First-principles data

When CeLiTe₂ (R-3m) is calculated with r2SCAN+rVV10, the electron mass (in the ab plane) is 1.4 m_e and the electron mass (along c) is 1.1 m_e.